Calculated properties

zinc-blende SiGe (space group F-43m), Bi substituting for Ge, 1 in 16 / DFT (PBE) (remark: doubtful) / net spin moment of the cell: 0.322 μB / largest spin moment on one atom: 0.010 μB
C54 TiSi2 (space group Fddd), (001) surface, 6.4 Å film / DFT (PBEsol) / mean distance to the nearest neighbour: 2.537 Å / distance between the film's outermost nuclei: 4.316 Å / shortest distance between two atoms: 2.519 Å
CoNi2Si6(0 0 1) surface (space group Immm), t_film = 22.6 Å / DFT-LDA / density of states within about 0.2 eV of the Fermi level: 0.168 states/eV per atom
K2TlIn (space group F-43m) / CHGNet 0.3.0 (machine-learned potential) / volume: 34.7 Å³ per atom